Simulation summary

| Crystal | Case | Method | Remark | Shortest B-Si distance from the solute [Å] | Shortest B-Ti distance from the solute [Å] | Bader charge of the B solute [e] | Voronoi volume of the B solute [Å³] |
|---|---|---|---|---|---|---|---|
| interstitial B at the coincidence interface of C54 TiSi2(001) with N-terminated wurtzite AlN(000-1) | lowest-energy site, 1 solute per 0.79 nm², 4:9 surface-cell match, 0.1° rotation, AlN strained 2.5% and 1.9%, a < b < c setting | DFT (r2SCAN) | an idealized interface, with no sites tried inside the AlN | 2.02 | 2.66 | -2.04 | 12.0 |